First-principles data

Calculations on TiAs (P63/mmc) (r2SCAN structure) with LAK + Boltzmann transport with a constant mean free path (remark: not checked against measurements) yield a three-axis average of the transverse orbital MR at a field-mean free path product of 100 T nm of 2.7 %, a three-axis average of the transverse orbital MR at a field-mean free path product of 1000 T nm of 61 %, a three-axis-averaged longitudinal orbital magnetoresistance at Bλ = 100 T·nm of 1.5 % and a three-axis-averaged longitudinal orbital magnetoresistance at Bλ = 1000 T·nm of 21 %.